Simulation summary

With DFT (r2SCAN), we obtain for Y5Os2O12 (C2/m, no. 12) an electron effective mass me* at 2° from a of 4.3 m0, a me*[010] of 16 m0 and an effective electron mass at 2° to the ab-plane normal of 22 m0.